Crystal  Case  Method  Remark  Arrhenius activation energy Ea with the adsorbed state as initial state, T = 250 °C [eV]  log k (base 10, k in s⁻¹) for the surface reaction from the adsorbed state at 250 °C
a-Si₃N₄ surface bearing 4.3 NH₂ groups and 4.3 NH groups per nm²  reaction Mo(PhEt)2 → Mo(PhEt)* + PhEt (Mo(PhEt)2 = bis(ethylbenzene)molybdenum) at a full inhibitor layer of butanal (bound by butanal → C4H8O*; 0.9 per nm²), 10 Pa gas pressure, 1.16 nm² cell  transition-state theory on ωB97M-V//r2SCAN+rVV10  not checked against measurements; crowded by its periodic images; from a constrained structure, not a true saddle; its edge-sharing tetrahedra may be unusually reactive; one patch of a glass that a learned potential made; the slab has a lower form; with estimated vibrations  1.74  -5.7